Computed values

Ni3AuCu2In2 [No. 38] by PBEsol → atomic volume 14 A^3/atom
Mn2Al3Ga3 [C222] by HSE06 → calculated energy band gap 0.0 eV
TaCd [No. 67] by HSE06 (remark: doubtful: it includes the strain energy of another functional's geometry) → formation energy per atom 0.1 eV per atom
Ta2VWC3 [Cm] by r²SCAN → atomic volume 12 A^3/atom
NaLa2TlS4 [P2/m] by r²SCAN (remark: doubtful) → electron effective mass m* 0.91 m_0
Rh2Ni3 [Immm] by LDA → electronic density of states near the Fermi level (within about 0.2 eV) 1.962 states/eV per atom, maximum local spin moment 0.008 μB
Ba2NiF6 [No. 164] by r²SCAN → formation energy per atom -3.6 eV per atom
PbGe3SSe3 [No. 8] by HSE06 → calculated lowest direct band-gap energy E_dir 0.544 eV
Co4NiCu3 [No. 166], at 2.5 GPa by PBEsol → volumetric change -1.187 %
AgAlGeS4 [No. 5] by HSE06 → atomic volume 23 A^3/atom
La4Ge2SSe [Imma], Imma order with 46% unlike pairs by MACE-MPA-0 (machine-learned potential) → atomic volume 29 A^3/atom
C6H7BrO3 [No. 1] by HLE17 → electron effective mass m* 2.92 m_0